DFT results

CaTiSiO5 (space group C2/c) / GW (G0W0@r2SCAN) / calculated band gap: 5.35 eV
ZrRh4Al5 (space group P4/mmm) / r²SCAN / calculated band gap: 0.00 eV
CrNi7As2Te2 (space group No. 139) / r²SCAN / calculated band gap: 0.00 eV
C12H36Cl3CrO6S6 (space group R-3) / r2SCAN+rVV10 / calculated band gap: 3.44 eV
La6Se5 (space group No. 12) / HSE06 / calculated band gap: 0.00 eV
rock-salt calcium polonide / HSE06 / calculated band gap: 2.07 eV
Rb2LiGaBr6 (space group No. 225) / HSE06 / calculated band gap: 2.42 eV
Mg2SnSiAs4 (space group No. 82) / GW (G0W0@r2SCAN) / calculated band gap: 2.12 eV
SrReO3 (space group No. 12) / HSE06 / calculated band gap: 1.84 eV
Sr7CaCo2Fe6O24 (space group No. 38) / HSE06 / calculated band gap: 0.00 eV
Pb4InSb3O13 (space group No. 160) / HSE06 / calculated band gap: 2.37 eV
CsNaNpCl6 (space group P-31c) / HSE06 / calculated band gap: 3.76 eV
Sr4RhTaO8 (space group No. 65) / HSE06 / calculated band gap: 3.51 eV
Sr3Au3Sn8 (space group No. 12) / r²SCAN / calculated band gap: 0.00 eV
NiPd3Pt4 (space group No. 12) / HSE06 / calculated band gap: 0.00 eV
NaMoSbO5 (space group No. 14) / HSE06 / calculated band gap: 4.37 eV
TiAl5 (space group No. 182) / r²SCAN / calculated band gap: 0.00 eV
Nd4Al2O9 (space group No. 14) / HSE06 (remark: 4f levels left out) / calculated band gap: 5.58 eV
Cs4AuICl2 (space group No. 139) / r2SCAN+rVV10 / calculated band gap: 3.63 eV
RuAl8 (space group No. 139) / r²SCAN / calculated band gap: 0.00 eV
Hf2Ti4In2C (space group No. 71) / r²SCAN / calculated band gap: 0.00 eV
Bi2CmTiNbO9 (space group No. 4) / r²SCAN / calculated band gap: 2.47 eV
Ca3Cu4Zn4 (space group Immm) / r²SCAN / calculated band gap: 0.00 eV
NaCo2InF8 (space group No. 65) / HSE06 / calculated band gap: 4.20 eV
Cs4KI5 (space group No. 139) / r2SCAN+rVV10 / calculated band gap: 4.37 eV
KNa2RhF8 (space group No. 10) / HSE06 / calculated band gap: 0.00 eV
beta-thallium triborate / HSE06 / calculated band gap: 5.30 eV
YbAs2O6 (space group P-31m) / r²SCAN / calculated band gap: 0.00 eV
BaPdO2 (space group No. 123) / HSE06 / calculated band gap: 0.00 eV
RbHg2TcBr8 (space group No. 2) / HSE06 / calculated band gap: 1.57 eV
Rb3K2CuSb2 (space group No. 166) / HSE06 / calculated band gap: 1.55 eV
Y3S2 (space group R-3m) / r²SCAN / calculated band gap: 0.00 eV